First-principles data

When the aqueous-phase ligand exchange [Co(H3SiO4)(H2O)5]²⁺ + H3SiO4⁻ → [Co(H3SiO4)2(H2O)4]⁺ + H2O (ligand, in any protonation state: silicate) is calculated with ωB97M-V/SMD//B3LYP-D4 with 12 explicit outer waters (remark: this method missed its lab check; the method's mean absolute error on like measurements is 2.5 log units), the base-10 logarithm of the binding constant K at 25 °C is 5.9 and the standard free energy of reaction (ΔG°_r, 25 °C) is -33.5 kJ mol⁻¹.
When the aqueous equilibrium [Sc(C3H2O4)(H2O)4]⁺ + C3H2O4²⁻ ⇌ [Sc(C3H2O4)2(H2O)2]⁻ + 2 H2O (ligand, in any protonation state: malonate) is calculated with r²SCAN-D4/SMD//B3LYP-D4 with 12 explicit outer waters (remark: the same calculation in ωB97M-V/SMD missed its lab check; the method's mean absolute error on like measurements is 2.9 log units), the base-10 logarithm of the binding constant K at 25 °C is 4.4.